{"formula": "Be₃₅O₃₆Pd", "sg": "No. 8", "xc": "r2SCAN", "D_calc [g/cm³]": 3.26, "formation energy with respect to competing phases [meV per atom]": 68, "atomisation energy per atom [eV/atom]": 6.17}